With BLYP, we obtain for the orthorhombic FePtNi2(110) surface (space group Imma) (8.5 Å thick film) (remark: doubtful: it includes the strain energy of another functional's geometry) a surface energy per unit area of 1.32 J/m^2.